First-principles data

## orthorhombic BaPbBr4 (Pmc21, no. 26)
r2SCAN+rVV10 results
formation energy: -1.8 eV/atom

## tetragonal BaPd2Pb2 (I4/mmm, no. 139)
r²SCAN results
net magnetic moment: 0.0 μB/atom